First-principles data

* elementary step MoO2(acac)2(ads) → MoO(acac)2(ads) + O(ads) on B-precovered Mo(110) (24.0 B per nm²), 1.75 nm² cell, acac: acetylacetonate: optB88-vdW//rev-vdW-DF2 (remark: the same calculation in rev-vdW-DF2 missed its lab check on clean surfaces' barriers; a ligand has nearly left the adsorbed molecule; the barrier may be too high, as the path starts above the reactants' lowest state; the search may have missed a lower arrangement of the layer) activation barrier relative to the adsorbed reactant 1.42 eV
* the reaction SiH4* → SiH3* + H* on Co/Si-terminated CoSi(100) precovered with 1.9 (Cp) per nm², 1.56 nm² cell: rev-vdW-DF2 (remark: this method missed its lab check on clean surfaces' barriers) activation barrier relative to the adsorbed reactant 0.15 eV, ETS − E(separately adsorbed products) 0.54 eV, ETS − E(gas-phase reactant) -1.00 eV
* reaction HCOOH* → HCO* + OH* on Ir(111) precovered with 1.9 (MeCp) per nm², 1.61 nm² cell: RPBE//rev-vdW-DF2 (remark: the reactant is unbound in this method, so this means little) activation barrier relative to the adsorbed reactant 0.56 eV
* HCOOH* dissociation to CHOH* + O* at the (100) surface of rhodium: r2SCAN+rVV10//rev-vdW-DF2 (remark: the same calculation in rev-vdW-DF2 missed its lab check) activation barrier relative to the adsorbed reactant 0.82 eV, ETS − E(gas-phase reactant) -0.15 eV
* breakdown of Pt(C2H5)F5 already adsorbed on platinum (111) into PtF5* and C2H5*: optB88-vdW//rev-vdW-DF2 (remark: the same calculation in rev-vdW-DF2 missed its lab check; only an estimate, as no saddle converged) activation barrier relative to the adsorbed reactant 1.88 eV
* the reaction ScCl3* → ScCl2* + Cl* on Al/Sc-terminated Al3Sc(111) precovered with 8.6 CH3 per nm², 1.16 nm² cell: optB88-vdW//rev-vdW-DF2 (remark: the same calculation in rev-vdW-DF2 missed its lab check on clean surfaces' barriers; the layer rearranges into a higher form than its reference, and a lower one may exist; only an estimate, as no saddle converged) activation barrier relative to the adsorbed reactant 1.75 eV
* SiF2(ads) → SiF(ads) + F(ads) on tetragonal MoSi2(110) (Mo/Si termination): r2SCAN+rVV10//rev-vdW-DF2 (remark: the same calculation in rev-vdW-DF2 missed its lab check) activation barrier relative to the adsorbed reactant 0.86 eV, ETS − E(gas-phase reactant) -1.57 eV
* the reaction cyclo[CCHCHCHCH]* → cyclo[CCCHCHCH]* + H* on Al/Cu-terminated θ-CuAl2(101): RPBE//rev-vdW-DF2 activation barrier relative to the adsorbed reactant 1.38 eV
* reaction Al(Me-amd)I* → AlI* + Me-amd* on Al-terminated NiAl(100), Me-amd: N,N'-dimethylacetamidinate: rev-vdW-DF2 (remark: this method missed its lab check) activation barrier relative to the adsorbed reactant 0.63 eV
* the reaction CH3NC(CH3)NCH2* → CH3NC(CH3)NCH* + H* on Al/Ru-terminated RuAl(110): r2SCAN+rVV10//rev-vdW-DF2 (remark: the same calculation in rev-vdW-DF2 missed its lab check; the slab's lower magnetic state isn't used) activation barrier relative to the adsorbed reactant 0.06 eV, ETS − E(gas-phase reactant) -3.46 eV
* CH3OH(ads) → CH2OH(ads) + H(ads) on chd-precovered (1.2 nm⁻²) Ru(10-15), 1.69 nm² cell, chd: 1,3-cyclohexadiene: RPBE//rev-vdW-DF2 activation barrier relative to the adsorbed reactant 0.88 eV, ETS − E(separately adsorbed products) 1.05 eV
* reaction Pt(CH3)2(CO)2* → Pt(CH3)2(CO)* + CO* on Si-terminated PtSi(011) (axes b < a < c) precovered with 15.8 Si per nm², 1.58 nm² cell: optB88-vdW//rev-vdW-DF2 (remark: the same calculation in rev-vdW-DF2 missed its lab check on clean surfaces' barriers; the surface itself rearranges; the search may have missed a lower arrangement of the layer) activation barrier relative to the adsorbed reactant 0.49 eV, ETS − E(gas-phase reactant) -0.84 eV, ΔETS relative to the clean surface (gas-phase reference for both) -0.01 eV
* dissociation of adsorbed Ta(CH3)3Cl2 into adsorbed Ta(CH2)(CH3)2Cl2 and H on the Cl-covered, Si-terminated TaSi2(10-12) surface (7.9 Cl nm⁻²), 1.53 nm² cell: optB88-vdW//rev-vdW-DF2 (remark: the same calculation in rev-vdW-DF2 missed its lab check on clean surfaces' barriers; the surface itself rearranges; the layer rearranges into a lower form than its reference; counts from the reactant's rearranged layer; the top may be too high, as its layer is in a higher form than the reactant's; may include a further rebuilding of the surface) activation barrier relative to the adsorbed reactant 2.36 eV
* elementary step Al(CH2CHCH2)(CH3)2* + * → Al(CH2CHCH2)(CH3)* + CH3* on Al-terminated Ni2Al3(10-11): r2SCAN+rVV10//rev-vdW-DF2 (remark: the same calculation in rev-vdW-DF2 missed its lab check) activation barrier relative to the adsorbed reactant 0.34 eV, ETS − E(gas-phase reactant) -2.04 eV
* reaction Co(tmeda)(C2H5)Cl* → Co(tmeda)Cl* + C2H5* on Co(0001), tmeda: tetramethylethylenediamine: rev-vdW-DF2 (remark: this method missed its lab check; the path may rise further; the barrier may be far too high, as the path may not begin at the reactant's lowest pose; only an estimate, as no saddle converged) activation barrier relative to the adsorbed reactant 0.93 eV
* reaction Al(CH3CH(CH2)CH3)(iPr-amd)* → Al(iPr-amd)* + CH3CH(CH2)CH3* on Al/Cu-terminated η2-CuAl(001) (axes b < c < a), iPr-amd: N,N'-diisopropylacetamidinate: RPBE//rev-vdW-DF2 activation barrier relative to the adsorbed reactant 0.06 eV
* surface reaction AlCl3(ads) → AlCl2(ads) + Cl(ads) on Al/Ir-terminated IrAl(110) with 15.6 Ir adatoms per nm², 1.02 nm² cell: RPBE//rev-vdW-DF2 (remark: an adsorbed state may be short-lived) activation barrier relative to the adsorbed reactant 0.24 eV
* CH3N* → CH3* + N* over the clean Al-terminated D023-ZrAl3(110) surface: RPBE//rev-vdW-DF2 activation barrier relative to the adsorbed reactant 1.62 eV
* the reaction SiH2Br* → SiH2* + Br* on Si-terminated HfSi(210) (axes b < c < a): optB88-vdW//rev-vdW-DF2 (remark: the same calculation in rev-vdW-DF2 missed its lab check) activation barrier relative to the adsorbed reactant 0.38 eV
* reaction Si3H8* → SiH3SiH2SiH2* + H* on Si-terminated C54-TiSi2(111) precovered with 3.9 (Cp) per nm², 1.82 nm² cell: rev-vdW-DF2 (remark: this method missed its lab check on clean surfaces' barriers; it may split as it lands; the layer has a lower arrangement that the search missed; the barrier may be too high, as the path starts above the reactants' lowest state; the barrier may be too low, as DFT didn't follow the whole path) activation barrier relative to the adsorbed reactant 1.70 eV
* reaction Cu(vtms)* → Cu* + vtms* on Cu(111), vtms: vinyltrimethylsilane, SiC5H12: RPBE//rev-vdW-DF2 (remark: DFT didn't follow the whole path; the top lies below the separated reactants or products) activation barrier relative to the adsorbed reactant 0.84 eV
* dissociation of adsorbed SiHCl3 into adsorbed SiCl3 and adsorbed H on Si-terminated MnP-type RhSi(011) (axes b < a < c) precovered with 12.6 Si atoms/nm², 1.58 nm² cell: rev-vdW-DF2 (remark: this method missed its lab check on clean surfaces' barriers; the search may have missed a lower arrangement of the layer) activation barrier relative to the adsorbed reactant 0.35 eV, ETS − E(gas-phase reactant) -0.09 eV
* CHN(CH)CH2CH2N* → CHN(CH)CH2CHN* + H* on Co/Si-terminated CoSi2(110): optB88-vdW//rev-vdW-DF2 (remark: the same calculation in rev-vdW-DF2 missed its lab check) activation barrier relative to the adsorbed reactant 1.53 eV
* reaction TiCpCl3* → TiCl3* + (Cp)* on Al-terminated Al3Ti(110) precovered with 17.1 H per nm², 1.4 nm² cell: r2SCAN+rVV10//rev-vdW-DF2 (remark: the same calculation in rev-vdW-DF2 missed its lab check on clean surfaces' barriers; the layer rearranges into a higher form than its reference, and a lower one may exist; the search may have missed a lower arrangement of the layer; the path may rise further; only an estimate, as no saddle converged) activation barrier relative to the adsorbed reactant 1.40 eV
* reaction Ni(CH2CHCH2)(Cp)* → Ni(cyclo[CCHCHCHCH])(CH2CHCH2)* + H* on Ni-terminated δ-Ni2Si(100) (axes b < a < c) precovered with 4.8 I per nm², 1.05 nm² cell: RPBE//rev-vdW-DF2 (remark: the layer rearranges into a higher form than its reference, and a lower one may exist; the reactant is unbound in this method, so this means little) activation barrier relative to the adsorbed reactant 2.93 eV
* decomposition of surface-bound SiI3OCH3 to surface-bound SiI2OCH3 and I on Si-terminated ZrSi2(021) (c < a < b): optB88-vdW//rev-vdW-DF2 (remark: the same calculation in rev-vdW-DF2 missed its lab check) activation barrier relative to the adsorbed reactant 0.04 eV, ETS − E(gas-phase reactant) -0.94 eV
* reaction SiH4* → SiH3* + H* on Si-terminated IrSi(011) (axes b < a < c) precovered with 4.4 PF3 per nm², 1.57 nm² cell: rev-vdW-DF2 (remark: this method missed its lab check on clean surfaces' barriers; the saddle is mainly another motion than the bond's breaking) activation barrier relative to the adsorbed reactant 0.19 eV, ETS − E(gas-phase reactant) -0.05 eV
* the reaction AlH3(N(CH3)3)* → AlH3* + N(CH3)3* on Al-terminated Al3Ta(110) precovered with 5.7 I per nm², 1.4 nm² cell: r2SCAN+rVV10//rev-vdW-DF2 (remark: the same calculation in rev-vdW-DF2 missed its lab check on clean surfaces' barriers; the layer rearranges into a higher form than its reference, and a lower one may exist; an adsorbed state may be short-lived; the surface itself rearranges; only an estimate, as no saddle converged) activation barrier relative to the adsorbed reactant 1.30 eV
* HfI2* → HfI* + I* on Hf/N-terminated HfN(100): optB88-vdW//rev-vdW-DF2 (remark: the same calculation in rev-vdW-DF2 missed its lab check; the saddle has no imaginary mode on a rigid slab) activation barrier relative to the adsorbed reactant 0.78 eV
* splitting of surface-bound HI into surface-bound H and I on (112)-oriented, Si-terminated tetragonal WSi2 predosed with fluorine to a surface density of 14.5 atoms/nm², 1.24 nm² cell: r2SCAN+rVV10//rev-vdW-DF2 (remark: the same calculation in rev-vdW-DF2 missed its lab check on clean surfaces' barriers; the surface itself rearranges; the layer rearranges into a lower form than its reference; the layer has a lower arrangement that the search missed; counts from the reactant's rearranged layer; the top may be too high, as its layer is in a higher form than the reactant's; may include a further rebuilding of the surface) activation barrier relative to the adsorbed reactant 0.46 eV
* reaction Ru(CO)4* → Ru(CO)3* + CO* on Ru/Si-terminated CsCl-type RuSi(110) precovered with 4.1 I per nm², 0.97 nm² cell: RPBE//rev-vdW-DF2 (remark: the saddle has no imaginary mode on a rigid slab; the saddle is mainly another motion than the bond's breaking) activation barrier relative to the adsorbed reactant 0.24 eV, ETS − E(gas-phase reactant) 0.16 eV
* the reaction Ti(N(CH3)2)2Cl2* → Ti(N(CH3)2)2Cl* + Cl* on Al-terminated γ-TiAl(110) precovered with 3.7 N(CH3)2 per nm², 1.37 nm² cell: optB88-vdW//rev-vdW-DF2 (remark: the same calculation in rev-vdW-DF2 missed its lab check on clean surfaces' barriers; the program warned about an electronic state; the layer rearranges into a higher form than its reference, and a lower one may exist) activation barrier relative to the adsorbed reactant 1.39 eV, ETS − E(gas-phase reactant) 0.55 eV